Formula	System	Method	Remark	Common logarithm of the net per-site reaction rate in s⁻¹ at 150 °C, competition from other reactions ignored	Common logarithm of the net per-site reaction rate in s⁻¹ at 250 °C, competition from other reactions ignored	Common logarithm of the net per-site reaction rate in s⁻¹ at 350 °C, competition from other reactions ignored
bare Mo(110) surface	reaction Mo(PhEt)2 → C16H19Mo* + H* (by C-H scission; Mo(PhEt)2 = bis(ethylbenzene)molybdenum) at a full inhibitor layer of trimethoxy(propyl)silane (bound by Si(nPr)(OMe)3 → SiC5H13O2* + CH2O* + ½ H2; 2.0 per nm²), surface cell area 1.54 nm², p = 10 Pa	transition-state theory on r²SCAN+rVV10	not checked against measurements; an unconfirmed saddle; assumes that the H is carried off; with estimated vibrations	-3.9	-3.6	-3.3